DFT results

| crystal | space group | method | electrons per atom (filled shells, Cu 3d) | band centre from the Fermi level (filled shells, Cu 3d) [eV] | electrons per atom (filled shells, Al 3p) | band centre from the Fermi level (filled shells, Al 3p) [eV] |
|---|---|---|---|---|---|---|
| CaCuAl | Pnma | r2SCAN | 9.8 | -3.34 | 2.9 | -2.33 |